Computed values

Within PET-OMAD-S (machine-learned potential), RbBiSTe in R3m (remark: without LO-TO splitting) is found to have a highest phonon wavenumber at q = 0 (without LO–TO splitting) of 207 cm^-1.
Within DFT-r2SCAN, Sn5Ge4Si3 in Cm (remark: without LO-TO splitting) is found to have a highest phonon wavenumber at q = 0 (without LO–TO splitting) of 386 cm^-1.